| compound | space group | method | result |
|---|---|---|---|
| monoclinic Li2EuGeO2S2 | C2, No. 5 | HSE06 hybrid DFT | calculated direct gap Eg^dir 2.77 eV |
| rhombohedral scandium fluoride | R-3c, No. 167 | r2SCAN meta-GGA | CBM effective mass 1.90 m_e |